Simulation summary

Task: estimate the transition-state theory with Eckart tunneling on PW6B95-D3(BJ)//ωB97X-D3(BJ) result for the gas-phase reaction Hf(CH3O)3Cp + cyclo[NHSiH2NHSiH2] → Hf(cyclo[NSiH2NHSiH2])(CH3O)3 + CpH (second reactant: a molecular model of a silazane ring of two Si; surface modeled: silicon nitride) (remark: not checked against measurements; a structure keeps a stray imaginary mode).
Answer: base-10 logarithm of the limiting high-pressure rate constant k$_∞$ in cm³ molecule⁻¹ s⁻¹ at 100 °C -29.7, base-10 logarithm of the limiting high-pressure rate constant k$_∞$ in cm³ molecule⁻¹ s⁻¹ at 200 °C -26.8, base-10 logarithm of the limiting high-pressure rate constant k$_∞$ in cm³ molecule⁻¹ s⁻¹ at 300 °C -24.8 and base-10 logarithm of the limiting high-pressure rate constant k$_∞$ in cm³ molecule⁻¹ s⁻¹ at 400 °C -23.4

Q: What does transition-state theory with Eckart tunneling on PBE0-D3(BJ)//ωB97X-D3(BJ) give for the metathesis reaction SiHCl$_3$ + SiH$_2$I$_2$ → SiCl$_3$I + SiH$_3$I in the gas phase (remark: not checked against measurements)?
A: The base-10 logarithm of the limiting high-pressure rate constant k$_∞$ in cm³ molecule⁻¹ s⁻¹ at 100 °C is -39.8, the base-10 logarithm of the limiting high-pressure rate constant k$_∞$ in cm³ molecule⁻¹ s⁻¹ at 200 °C is -34.5, the base-10 logarithm of the limiting high-pressure rate constant k$_∞$ in cm³ molecule⁻¹ s⁻¹ at 300 °C is -31.0 and the base-10 logarithm of the limiting high-pressure rate constant k$_∞$ in cm³ molecule⁻¹ s⁻¹ at 400 °C is -28.6.

Task: estimate the transition-state theory with Eckart tunneling on ωB97M-V//ωB97X-D3(BJ) result for the gas-phase reaction Si(CH3)2(N(CH3)2)2 + SiF(OSiH3)3 → SiF(CH3)2(N(CH3)2) + Si(OSiH3)3(N(CH3)2) (second reactant: a molecular model of a fluoride; surface modeled: silica) (remark: not checked against measurements).
Answer: base-10 logarithm of the limiting high-pressure rate constant k$_∞$ in cm³ molecule⁻¹ s⁻¹ at 100 °C -27.1, base-10 logarithm of the limiting high-pressure rate constant k$_∞$ in cm³ molecule⁻¹ s⁻¹ at 200 °C -25.1, base-10 logarithm of the limiting high-pressure rate constant k$_∞$ in cm³ molecule⁻¹ s⁻¹ at 300 °C -23.8 and base-10 logarithm of the limiting high-pressure rate constant k$_∞$ in cm³ molecule⁻¹ s⁻¹ at 400 °C -22.8

Task: estimate the transition-state theory with Eckart tunneling on r2SCAN-D4//ωB97X-D3(BJ) result for the gas-phase ligand exchange MoH2Cp2 + Al(CH3)3 → MoH(CH3)Cp2 + AlH(CH3)2 (remark: not checked against measurements).
Answer: base-10 logarithm of the limiting high-pressure rate constant k$_∞$ in cm³ molecule⁻¹ s⁻¹ at 100 °C -34.9, base-10 logarithm of the limiting high-pressure rate constant k$_∞$ in cm³ molecule⁻¹ s⁻¹ at 200 °C -30.8, base-10 logarithm of the limiting high-pressure rate constant k$_∞$ in cm³ molecule⁻¹ s⁻¹ at 300 °C -28.1 and base-10 logarithm of the limiting high-pressure rate constant k$_∞$ in cm³ molecule⁻¹ s⁻¹ at 400 °C -26.2

Task: estimate the transition-state theory with Eckart tunneling on CCSD(T)//ωB97X-D3(BJ) result for the metathesis reaction AlH(CH$_3$)$_2$ + SiCl$_4$ → AlH(CH$_3$)Cl + SiCl$_3$CH$_3$ in the gas phase (remark: not checked against measurements).
Answer: base-10 logarithm of the limiting high-pressure rate constant k$_∞$ in cm³ molecule⁻¹ s⁻¹ at 100 °C -27.8, base-10 logarithm of the limiting high-pressure rate constant k$_∞$ in cm³ molecule⁻¹ s⁻¹ at 200 °C -25.2, base-10 logarithm of the limiting high-pressure rate constant k$_∞$ in cm³ molecule⁻¹ s⁻¹ at 300 °C -23.4 and base-10 logarithm of the limiting high-pressure rate constant k$_∞$ in cm³ molecule⁻¹ s⁻¹ at 400 °C -22.1

Q: What does transition-state theory with Eckart tunneling on PBE0-D3(BJ)//ωB97X-D3(BJ) give for the formation of WF$_5$ and SiCl$_3$F from WF$_6$ and SiCl$_3$ via gas-phase abstraction (remark: not checked against measurements; strong spin-orbit coupling is left out)?
A: The base-10 logarithm of the limiting high-pressure rate constant k$_∞$ in cm³ molecule⁻¹ s⁻¹ at 100 °C is -14.6, the base-10 logarithm of the limiting high-pressure rate constant k$_∞$ in cm³ molecule⁻¹ s⁻¹ at 200 °C is -14.5, the base-10 logarithm of the limiting high-pressure rate constant k$_∞$ in cm³ molecule⁻¹ s⁻¹ at 300 °C is -14.4 and the base-10 logarithm of the limiting high-pressure rate constant k$_∞$ in cm³ molecule⁻¹ s⁻¹ at 400 °C is -14.4.

Task: estimate the transition-state theory with Eckart tunneling on PBE0-D3(BJ)//ωB97X-D3(BJ) result for the gas-phase reaction CH3CH2SH + SiH(OSiH3)3 → H2 + Si(OSiH3)3(SCH2CH3) (second reactant: a molecular model of a hydride; surface modeled: silica) (remark: not checked against measurements).
Answer: base-10 logarithm of the limiting high-pressure rate constant k$_∞$ in cm³ molecule⁻¹ s⁻¹ at 100 °C -39.2, base-10 logarithm of the limiting high-pressure rate constant k$_∞$ in cm³ molecule⁻¹ s⁻¹ at 200 °C -34.4, base-10 logarithm of the limiting high-pressure rate constant k$_∞$ in cm³ molecule⁻¹ s⁻¹ at 300 °C -31.2 and base-10 logarithm of the limiting high-pressure rate constant k$_∞$ in cm³ molecule⁻¹ s⁻¹ at 400 °C -28.9

Task: estimate the transition-state theory with Eckart tunneling on PBE0-D3(BJ)//ωB97X-D3(BJ) result for the gas-phase reaction MoOCl4 + SiF(OSiH3)3 → Mo(OSi(OSiH3)3)Cl4F (second reactant: a molecular model of a fluoride; surface modeled: silica) (remark: not checked against measurements).
Answer: base-10 logarithm of the limiting high-pressure rate constant k$_∞$ in cm³ molecule⁻¹ s⁻¹ at 100 °C -33.9, base-10 logarithm of the limiting high-pressure rate constant k$_∞$ in cm³ molecule⁻¹ s⁻¹ at 200 °C -30.3, base-10 logarithm of the limiting high-pressure rate constant k$_∞$ in cm³ molecule⁻¹ s⁻¹ at 300 °C -27.8 and base-10 logarithm of the limiting high-pressure rate constant k$_∞$ in cm³ molecule⁻¹ s⁻¹ at 400 °C -26.1

Task: estimate the transition-state theory with Eckart tunneling on PW6B95-D3(BJ)//ωB97X-D3(BJ) result for the gas-phase reaction AlCl3 + HI → AlCl2I + HCl (remark: the same calculation in ωB97M-V missed its lab check on rates).
Answer: base-10 logarithm of the limiting high-pressure rate constant k$_∞$ in cm³ molecule⁻¹ s⁻¹ at 100 °C -12.4, base-10 logarithm of the limiting high-pressure rate constant k$_∞$ in cm³ molecule⁻¹ s⁻¹ at 200 °C -12.5, base-10 logarithm of the limiting high-pressure rate constant k$_∞$ in cm³ molecule⁻¹ s⁻¹ at 300 °C -12.6 and base-10 logarithm of the limiting high-pressure rate constant k$_∞$ in cm³ molecule⁻¹ s⁻¹ at 400 °C -12.6

Task: estimate the transition-state theory with Eckart tunneling on PBE0-D3(BJ)//ωB97X-D3(BJ) result for the gas-phase protolysis WH2Cp2 + N2H4 → WH2(NH2NH)Cp + CpH (remark: the same calculation in ωB97M-V missed its lab check on rates).
Answer: base-10 logarithm of the limiting high-pressure rate constant k$_∞$ in cm³ molecule⁻¹ s⁻¹ at 100 °C -34.9, base-10 logarithm of the limiting high-pressure rate constant k$_∞$ in cm³ molecule⁻¹ s⁻¹ at 200 °C -30.6, base-10 logarithm of the limiting high-pressure rate constant k$_∞$ in cm³ molecule⁻¹ s⁻¹ at 300 °C -27.7 and base-10 logarithm of the limiting high-pressure rate constant k$_∞$ in cm³ molecule⁻¹ s⁻¹ at 400 °C -25.7

Q: What does transition-state theory with Eckart tunneling on PW6B95-D3(BJ)//ωB97X-D3(BJ) give for the reaction SiCl$_4$(g) + SiH$_4$(g) → SiH$_3$SiCl$_3$(g) + HCl(g) (remark: not checked against measurements)?
A: The base-10 logarithm of the limiting high-pressure rate constant k$_∞$ in cm³ molecule⁻¹ s⁻¹ at 100 °C is -48.4, the base-10 logarithm of the limiting high-pressure rate constant k$_∞$ in cm³ molecule⁻¹ s⁻¹ at 200 °C is -40.8, the base-10 logarithm of the limiting high-pressure rate constant k$_∞$ in cm³ molecule⁻¹ s⁻¹ at 300 °C is -35.8 and the base-10 logarithm of the limiting high-pressure rate constant k$_∞$ in cm³ molecule⁻¹ s⁻¹ at 400 °C is -32.2.

Task: estimate the transition-state theory with Eckart tunneling on PW6B95-D3(BJ)//ωB97X-D3(BJ) result for the reaction AlH(CH$_3$)$_2$(g) + SiH$_4$(g) → Al(SiH$_3$)(CH$_3$)$_2$(g) + H$_2$(g) (remark: not checked against measurements).
Answer: base-10 logarithm of the limiting high-pressure rate constant k$_∞$ in cm³ molecule⁻¹ s⁻¹ at 100 °C -26.3, base-10 logarithm of the limiting high-pressure rate constant k$_∞$ in cm³ molecule⁻¹ s⁻¹ at 200 °C -23.5, base-10 logarithm of the limiting high-pressure rate constant k$_∞$ in cm³ molecule⁻¹ s⁻¹ at 300 °C -21.7 and base-10 logarithm of the limiting high-pressure rate constant k$_∞$ in cm³ molecule⁻¹ s⁻¹ at 400 °C -20.3

Q: What does transition-state theory with Eckart tunneling on PW6B95-D3(BJ)//ωB97X-D3(BJ) give for the gas-phase reaction Al(CH3CH(CH3)O)(CH3)2 + SiCl(OSiH3)3 → Al(CH3)2Cl + Si(OSiH3)3(OCH(CH3)2) (second reactant: a molecular model of a chloride; surface modeled: silica) (remark: not checked against measurements; overstated, as the saddle lies below the reactants)?
A: The base-10 logarithm of the limiting high-pressure rate constant k$_∞$ in cm³ molecule⁻¹ s⁻¹ at 100 °C is -14.6, the base-10 logarithm of the limiting high-pressure rate constant k$_∞$ in cm³ molecule⁻¹ s⁻¹ at 200 °C is -15.4, the base-10 logarithm of the limiting high-pressure rate constant k$_∞$ in cm³ molecule⁻¹ s⁻¹ at 300 °C is -15.8 and the base-10 logarithm of the limiting high-pressure rate constant k$_∞$ in cm³ molecule⁻¹ s⁻¹ at 400 °C is -16.1.

Q: What does transition-state theory with Eckart tunneling on PW6B95-D3(BJ)//ωB97X-D3(BJ) give for the formation of SiHCl$_2$ and SiCl$_4$ from SiHCl$_3$ and SiCl$_3$ via gas-phase abstraction?
A: The base-10 logarithm of the limiting high-pressure rate constant k$_∞$ in cm³ molecule⁻¹ s⁻¹ at 100 °C is -23.0, the base-10 logarithm of the limiting high-pressure rate constant k$_∞$ in cm³ molecule⁻¹ s⁻¹ at 200 °C is -21.1, the base-10 logarithm of the limiting high-pressure rate constant k$_∞$ in cm³ molecule⁻¹ s⁻¹ at 300 °C is -19.8 and the base-10 logarithm of the limiting high-pressure rate constant k$_∞$ in cm³ molecule⁻¹ s⁻¹ at 400 °C is -18.9.

Q: What does transition-state theory with Eckart tunneling on CCSD(T)//ωB97X-D3(BJ) give for the protonolysis reaction GeCl$_4$(g) + CH$_3$OH(g) → GeCl$_3$OCH$_3$(g) + HCl(g) (remark: the same calculation in ωB97M-V missed its lab check on rates; its basis overbinds saddles with such heavy atoms, so the barrier is probably too low)?
A: The base-10 logarithm of the limiting high-pressure rate constant k$_∞$ in cm³ molecule⁻¹ s⁻¹ at 100 °C is -24.3, the base-10 logarithm of the limiting high-pressure rate constant k$_∞$ in cm³ molecule⁻¹ s⁻¹ at 200 °C is -22.1, the base-10 logarithm of the limiting high-pressure rate constant k$_∞$ in cm³ molecule⁻¹ s⁻¹ at 300 °C is -20.6 and the base-10 logarithm of the limiting high-pressure rate constant k$_∞$ in cm³ molecule⁻¹ s⁻¹ at 400 °C is -19.6.

Q: What does transition-state theory with Eckart tunneling on r2SCAN-D4//ωB97X-D3(BJ) give for the gas-phase reaction WF6 + Si(OH)(NH2)3 → W(OSi(NH2)3)F5 + HF (second reactant: a molecular model of a silanol on nitride; surface modeled: silicon nitride) (remark: not checked against measurements)?
A: The base-10 logarithm of the limiting high-pressure rate constant k$_∞$ in cm³ molecule⁻¹ s⁻¹ at 100 °C is -20.0, the base-10 logarithm of the limiting high-pressure rate constant k$_∞$ in cm³ molecule⁻¹ s⁻¹ at 200 °C is -19.0, the base-10 logarithm of the limiting high-pressure rate constant k$_∞$ in cm³ molecule⁻¹ s⁻¹ at 300 °C is -18.3 and the base-10 logarithm of the limiting high-pressure rate constant k$_∞$ in cm³ molecule⁻¹ s⁻¹ at 400 °C is -17.8.